## PbSnTeSe (Cm)
r²SCAN+rVV10 results
crystal density: 7.148 g/cm^3
mean nearest-neighbour distance: 2.840 Å
lattice parameter a: 15.21 Å
unit-cell parameter b: 4.373 Å
c: 9.314 Å
∠(a, c) of the conventional cell: 127.0 °

## LaCeAu2Sb2Bi2 (Pmm2), 1 + 1 superlattice
DFT (PBEsol) results
crystal density: 10.91 g/cm^3
mean nearest-neighbour distance: 3.055 Å
lattice parameter a: 4.521 Å
unit-cell parameter b: 4.522 Å
c: 9.934 Å
average nearest-neighbor distance around La (CN = 12): 3.365 Å

## Ni2BC (Amm2, #38), 3 + 3 superlattice
DFT (r2SCAN) results
crystal density: 7.191 g/cm^3
mean nearest-neighbour distance: 1.782 Å
lattice parameter a: 8.433 Å
unit-cell parameter b: 3.238 Å
c: 7.113 Å
average nearest-neighbor distance around B (CN = 2): 1.716 Å

## Ti2Ge (I4/mcm, #140)
DFT (r2SCAN) results
crystal density: 5.760 g/cm^3
mean nearest-neighbour distance: 2.617 Å
lattice parameter a: 6.190 Å
c: 5.066 Å
average nearest-neighbor distance around Ti (CN = 15): 3.026 Å

## RhMo (P4/mmm, #123)
DFT (r2SCAN) results
crystal density: 11.36 g/cm^3
mean nearest-neighbour distance: 2.731 Å
lattice parameter a: 2.731 Å
c: 3.897 Å
average nearest-neighbor distance around Mo (CN = 12): 2.739 Å

## NbTaSe2S2 (Pm, #6), 2 + 2 superlattice
r²SCAN+D3(BJ) results
crystal density: 6.562 g/cm^3
mean nearest-neighbour distance: 2.502 Å
lattice parameter a: 5.917 Å
unit-cell parameter b: 3.428 Å
c: 24.91 Å
∠(a, c) of the conventional cell: 96.55 °

## TiK2Cl5 (P4/mmm, #123)
DFT (r2SCAN) results
crystal density: 2.159 g/cm^3
mean nearest-neighbour distance: 2.657 Å
lattice parameter a: 7.016 Å
c: 4.741 Å
average nearest-neighbor distance around K (CN = 10): 3.447 Å

## Heusler SnCo2Ti
DFT (PBEsol) results
crystal density: 8.719 g/cm^3
mean nearest-neighbour distance: 2.601 Å
lattice parameter a: 6.006 Å
average nearest-neighbor distance around Ti (CN = 8): 2.601 Å
measured: density 8.49 g/cm³ (AlCu2Mn type, X-ray density), a = 6.06 Å (AlCu2Mn type, powder)

## ordered Cr2Al0.5Ga0.5 (P4/nmm, #129), 2 + 2 superlattice
DFT (r2SCAN) results
crystal density: 6.858 g/cm^3
mean nearest-neighbour distance: 2.444 Å
lattice parameter a: 2.939 Å
c: 17.09 Å
average nearest-neighbor distance around Al (CN = 14): 2.722 Å
average nearest-neighbor distance around Ga (CN = 14): 2.706 Å

## Sn2AuPdCu2 (I4mm, #107), 1 + 1 superlattice
DFT (r2SCAN) results
crystal density: 10.68 g/cm^3
mean nearest-neighbour distance: 2.665 Å
lattice parameter a: 3.978 Å
c: 13.13 Å
average nearest-neighbor distance around Au (CN = 9): 2.748 Å
average nearest-neighbor distance around Pd (CN = 9): 2.722 Å

## SnPb3S2Te2 (Cm, #8)
DFT (r2SCAN) results
crystal density: 7.229 g/cm^3
mean nearest-neighbour distance: 2.906 Å
lattice parameter a: 14.99 Å
unit-cell parameter b: 4.375 Å
c: 7.494 Å
∠(a, c) of the conventional cell: 97.89 °

## WNi4CoFe2 (P4/mmm, #123), 1 + 1 superlattice
DFT (PBEsol) results
crystal density: 11.07 g/cm^3
mean nearest-neighbour distance: 2.467 Å
lattice parameter a: 3.489 Å
c: 7.263 Å
average nearest-neighbor distance around W (CN = 12): 2.519 Å
average nearest-neighbor distance around Co (CN = 12): 2.483 Å

## Ca3Ba3S5 (C2/m, #12), 2 + 2 superlattice
DFT (r2SCAN) results
crystal density: 3.439 g/cm^3
mean nearest-neighbour distance: 2.981 Å
lattice parameter a: 7.404 Å
unit-cell parameter b: 12.81 Å
c: 14.31 Å
∠(a, c) of the conventional cell: 99.90 °

## ordered Mg0.5Cd0.5Te (Pmmm, #47), 3 + 3 superlattice
DFT (r2SCAN) results
crystal density: 5.960 g/cm^3
mean nearest-neighbour distance: 2.988 Å
lattice parameter a: 4.261 Å
unit-cell parameter b: 6.010 Å
c: 12.79 Å
average nearest-neighbor distance around Cd (CN = 6): 3.033 Å

## KCsCAs2 (Cm, #8), 1 + 1 superlattice
hybrid DFT (HSE06) results
crystal density: 2.938 g/cm^3
mean nearest-neighbour distance: 2.335 Å
lattice parameter a: 7.633 Å
unit-cell parameter b: 7.279 Å
c: 7.090 Å
∠(a, c) of the conventional cell: 106.7 °

## Cu3Ni3Sn2 (P-3m1), 2 + 2 superlattice
DFT (r2SCAN) results
crystal density: 9.460 g/cm^3
mean nearest-neighbour distance: 2.564 Å
lattice parameter a: 5.353 Å
c: 8.545 Å
average nearest-neighbor distance around Ni (CN = 12): 2.638 Å
average nearest-neighbor distance around Cu (CN = 12): 2.662 Å

## NbTaY2O8 (P2/c, #13), 2 + 2 superlattice
DFT (r2SCAN) results
crystal density: 6.521 g/cm^3
mean nearest-neighbour distance: 1.959 Å
lattice parameter a: 5.315 Å
unit-cell parameter b: 10.98 Å
c: 5.077 Å
∠(a, c) of the conventional cell: 94.86 °

## MnCoFe6Pd2Ni2 (Pm), 2 + 2 superlattice
DFT (PBEsol) results
remark: doubtful
crystal density: 9.277 g/cm^3
mean nearest-neighbour distance: 2.476 Å
lattice parameter a: 4.423 Å
unit-cell parameter b: 2.546 Å
c: 24.77 Å
∠(a, c) of the conventional cell: 90.25 °

## GaInCu2Ag2Sc2 (P-4m2, #115), 2 + 2 superlattice
DFT (r2SCAN) results
crystal density: 7.591 g/cm^3
mean nearest-neighbour distance: 2.777 Å
lattice parameter a: 4.560 Å
c: 12.99 Å
average nearest-neighbor distance around In (CN = 8): 2.843 Å
average nearest-neighbor distance around Ga (CN = 8): 2.756 Å

## AgAuNiRhMg4 (R3m, #160), 1 + 1 superlattice
DFT (r2SCAN) results
crystal density: 7.378 g/cm^3
mean nearest-neighbour distance: 2.669 Å
lattice parameter a: 4.463 Å
c: 22.07 Å
average nearest-neighbor distance around Au (CN = 14): 2.950 Å
average nearest-neighbor distance around Ni (CN = 14): 2.898 Å

## Sc4SnGeS2 (P2/m), 1 + 1 superlattice
DFT (PBEsol) results
crystal density: 4.690 g/cm^3
mean nearest-neighbour distance: 2.603 Å
lattice parameter a: 6.179 Å
unit-cell parameter b: 3.573 Å
c: 7.294 Å
∠(a, c) of the conventional cell: 106.9 °

## In2Cu5Ir5 (P2/m), 1 + 1 superlattice
DFT (r2SCAN) results
crystal density: 14.46 g/cm^3
mean nearest-neighbour distance: 2.596 Å
lattice parameter a: 4.784 Å
unit-cell parameter b: 2.819 Å
c: 12.84 Å
∠(a, c) of the conventional cell: 90.39 °

## Co2Cr2SiGe (P-3m1, #164), 4 + 4 superlattice
DFT (PBEsol) results
crystal density: 7.801 g/cm^3
mean nearest-neighbour distance: 2.361 Å
lattice parameter a: 4.003 Å
c: 19.79 Å
average nearest-neighbor distance around Ge (CN = 11): 2.529 Å
average nearest-neighbor distance around Si (CN = 11): 2.492 Å

## NbN (P-62m)
DFT (r2SCAN) results
crystal density: 7.746 g/cm^3
mean nearest-neighbour distance: 2.084 Å
lattice parameter a: 5.225 Å
c: 2.908 Å
average nearest-neighbor distance around Nb (CN = 3): 2.128 Å
measured: NbN (fcc, Fm-3m): density 8.47 g/cm³

## BiGaInCoLa (Pmmm, #47), 1 + 1 superlattice
DFT (r2SCAN) results
crystal density: 8.162 g/cm^3
mean nearest-neighbour distance: 2.636 Å
lattice parameter a: 4.644 Å
unit-cell parameter b: 5.086 Å
c: 5.094 Å
average nearest-neighbor distance around In (CN = 2): 2.543 Å

## Mg4Co2Zn3Cd3 (R-3m), 2 + 2 superlattice
DFT (PBEsol) results
crystal density: 6.124 g/cm^3
mean nearest-neighbour distance: 2.680 Å
lattice parameter a: 5.305 Å
c: 49.96 Å
average nearest-neighbor distance around Zn (CN = 6): 2.592 Å
average nearest-neighbor distance around Cd (CN = 6): 2.668 Å

## Y4CdAuZn2 (P2/m), 2 + 2 superlattice
DFT (r2SCAN) results
crystal density: 7.010 g/cm^3
mean nearest-neighbour distance: 3.068 Å
lattice parameter a: 10.20 Å
unit-cell parameter b: 3.621 Å
c: 10.21 Å
∠(a, c) of the conventional cell: 90.36 °

## Cs3RbSn4Bi2Sb2 (Cm), 1 + 1 superlattice
DFT (r2SCAN) results
crystal density: 5.299 g/cm^3
mean nearest-neighbour distance: 3.253 Å
lattice parameter a: 29.39 Å
unit-cell parameter b: 4.558 Å
c: 7.869 Å
∠(a, c) of the conventional cell: 105.5 °

## Cr2C (dichromium carbide) (I4/mcm, #140)
DFT (r2SCAN) results
crystal density: 7.245 g/cm^3
mean nearest-neighbour distance: 2.119 Å
lattice parameter a: 4.846 Å
c: 4.529 Å
average nearest-neighbor distance around C (CN = 10): 2.148 Å

## Ir5WTi3Ta3 (Cmm2, #35), 1 + 1 superlattice
DFT (r2SCAN) results
crystal density: 16.33 g/cm^3
mean nearest-neighbour distance: 2.656 Å
lattice parameter a: 4.243 Å
unit-cell parameter b: 12.77 Å
c: 6.872 Å
average nearest-neighbor distance around Ti (CN = 14): 2.864 Å

## Ti3Hf3Te4Se2 (R32, #155), 1 + 1 superlattice
DFT (r2SCAN) results
crystal density: 8.858 g/cm^3
mean nearest-neighbour distance: 2.753 Å
lattice parameter a: 6.311 Å
c: 21.97 Å
average nearest-neighbor distance around Hf (CN = 6): 2.833 Å
average nearest-neighbor distance around Ti (CN = 6): 2.748 Å

## MnMoCo2Ni4 (P4/mmm), 1 + 1 superlattice
DFT (PBEsol) results
crystal density: 9.485 g/cm^3
mean nearest-neighbour distance: 2.469 Å
lattice parameter a: 3.492 Å
c: 7.230 Å
average nearest-neighbor distance around Mn (CN = 12): 2.491 Å
average nearest-neighbor distance around Mo (CN = 12): 2.505 Å